| Formula | Symmetry | Method | Shear modulus (Hill average) [GPa] | Young's modulus (Hill average) [GPa] | Elastic constant C11 [GPa] | Elastic constant C12 [GPa] | Elastic constant C13 [GPa] | Elastic constant C33 [GPa] |
|---|---|---|---|---|---|---|---|---|
| RhNiCu6 | P4/mmm, #123 | PET-OMat-S (machine-learned potential) | 50.59 | 137.6 | 190.3 | 150.1 | 148.8 | 192.1 |